First-principles data

Crystal	System	Method	Remark	E(-1/-2) − Ev, m-HfO2 [eV]
O vacancy near the interface between monoclinic HfO2(001) and amorphous SiO2, HfO2 on top	2.5 Å into monoclinic HfO2 from interface 1, site bonded to 4 Hf	r²SCAN	one site in one model; one charge is only metastable; the same calculation in HSE06 missed its lab check	4.69